DFT results

* HfO2 [Pca21], Ta on Hf's site next to Zr on Hf's site, charge 0, spin 1/2, about C1 symmetry, nucleus: Zr with 7 O at 2.04 to 2.28 Å, part of the defect, 3.77 Å from the atom with the most spin: HSE06 (remark: the electron may be partly the host's own) spin-up minus spin-down electron count in the atom's Voronoi cell 0.018 electrons, PAW-sphere s spin population of the atom 0.001 electrons, d-orbital spin population in the atom's PAW sphere 0.013 electrons
* 4H-SiC, P_Si-Cl_C associate, 4H polytype, charge +1, spin 1/2, on the hexagonal site of C and the hexagonal site of Si, about Cs symmetry, nucleus: Si with 3 C at 1.83 Å and 1 Cl at 2.46 Å, with the most spin: HSE06 spin-up minus spin-down electron count in the atom's Voronoi cell 0.304 electrons, PAW-sphere s spin population of the atom 0.013 electrons, local p-channel spin population (PAW-sphere projection) 0.128 electrons, d-orbital spin population in the atom's PAW sphere 0.013 electrons
* HfZrO4 [Pc, no. 7], Y_Hf-W_Hf associate, polar orthorhombic phase, Hf and Zr in alternate (001) planes, charge 0, spin 1/2, about C1 symmetry, nucleus: Hf with 7 O at 2.08 to 2.22 Å, 3.75 Å from the atom with the most spin: r2SCAN on HSE06 geometries spin-up minus spin-down electron count in the atom's Voronoi cell 0.002 electrons
* GaAs, S_As-Ga_As associate, charge 0, spin 1/2, about C1 symmetry, nucleus: Ga with 4 Ga at 2.37 to 2.52 Å, part of the defect and with the most spin: DD-PBE0 on HSE06 geometries (remark: sensitive to the k-mesh) spin-up minus spin-down electron count in the atom's Voronoi cell 0.213 electrons
* Si, Se_Si-Se_Si associate, charge +1, spin 1/2, about D3d symmetry, nucleus: Se with 3 Si at 2.40 Å, part of the defect, 2.4 Å from the atom with the most spin, mean of 2 alike: HSE06 (remark: probably depends on the cell's size; sensitive to the k-mesh) spin-up minus spin-down electron count in the atom's Voronoi cell 0.017 electrons, PAW-sphere s spin population of the atom 0.018 electrons, local p-channel spin population (PAW-sphere projection) -0.009 electrons, d-orbital spin population in the atom's PAW sphere 0.002 electrons
* monoclinic ZrO2 [P21/c, no. 14], Vac_O-Si_Zr associate, charge -1, spin 1/2, on the O site with 3 Zr at a mean 2.09 Å, about C1 symmetry, nucleus: Si with 2 O at 1.69 to 1.72 Å and 1 Zr at 2.77 Å, part of the defect and with the most spin: HSE06 spin-up minus spin-down electron count in the atom's Voronoi cell 0.484 electrons, PAW-sphere s spin population of the atom 0.077 electrons, local p-channel spin population (PAW-sphere projection) 0.161 electrons, d-orbital spin population in the atom's PAW sphere 0.004 electrons
* C [Fd-3m], Sn on C's site next to a vacancy of C, charge 0, spin 1, about D3d symmetry, nucleus: C with 4 C at 1.51 to 1.55 Å, 1.51 Å from the atom with the most spin, mean of 6 alike: r2SCAN on HSE06 geometries spin-up minus spin-down electron count in the atom's Voronoi cell -0.002 electrons
* AlN, Li_Al-C_N associate, charge 0, spin 1/2, about Cs symmetry, nucleus: N with 4 Al at 1.88 to 1.92 Å, 3.3 Å from the atom with the most spin, mean of 2 alike: r2SCAN on HSE06 geometries (remark: this charge is never the stable one) spin-up minus spin-down electron count in the atom's Voronoi cell 0.034 electrons
* beta-Si3N4, P_Si-Mg_Si associate, charge 0, spin 1/2, about C1 symmetry, nucleus: Si with 4 N at 1.72 to 1.74 Å, 1.74 Å from the atom with the most spin, mean of 2 alike: DD-PBE0 on HSE06 geometries spin-up minus spin-down electron count in the atom's Voronoi cell 0.004 electrons
* sinoite (Si2N2O), Ni_Si center, charge -2, spin 1, about C1 symmetry, nucleus: Si with 1 O at 1.65 Å and 3 N at 1.65 to 1.76 Å, 2.99 Å from the atom with the most spin: PBEsol on HSE06 geometries spin-up minus spin-down electron count in the atom's Voronoi cell 0.009 electrons
* A-La2O3, O_i-Si_La associate, charge 0, spin 1/2, about C1 symmetry, nucleus: Si with 4 O at 1.65 to 1.66 Å, part of the defect, 3.07 Å from the atom with the most spin: DD-PBE0 on HSE06 geometries (remark: this charge is never the stable one) spin-up minus spin-down electron count in the atom's Voronoi cell -0.001 electrons
* GaP, Zr_Ga center, charge -1, spin 1, about Td symmetry, nucleus: P with 3 Ga at 2.33 to 2.34 Å and 1 Zr at 2.51 Å, 2.51 Å from the atom with the most spin, mean of 4 alike: DD-PBE0 on HSE06 geometries (remark: a mean over unlike nuclei or directions) spin-up minus spin-down electron count in the atom's Voronoi cell 0.066 electrons
* rutile GeO2 [P42/mnm, no. 136], Ag_Ge center, charge 0, spin 1/2, about D2h symmetry, nucleus: Ag with 6 O at 1.96 to 2.05 Å, part of the defect and with the most spin: HSE06 spin-up minus spin-down electron count in the atom's Voronoi cell 0.411 electrons, PAW-sphere s spin population of the atom -0.003 electrons, local p-channel spin population (PAW-sphere projection) -0.006 electrons, d-orbital spin population in the atom's PAW sphere 0.426 electrons, f-electron spin density integrated over the atomic PAW sphere -0.001 electrons
* ZnO, Mg_Zn-Ag_Zn associate, charge +1, spin 1, about C1 symmetry, nucleus: Ag with 4 O at 2.08 to 2.13 Å, part of the defect and with the most spin: r2SCAN on HSE06 geometries spin-up minus spin-down electron count in the atom's Voronoi cell 0.539 electrons
* α-Al2O3 [R-3c, no. 167], Zr_Al-Cl_O associate, charge +1, spin 1/2, about C1 symmetry, nucleus: Zr with 5 O at 2.01 to 2.27 Å and 1 Cl at 2.39 Å, part of the defect and with the most spin: DD-PBE0 on HSE06 geometries spin-up minus spin-down electron count in the atom's Voronoi cell 0.690 electrons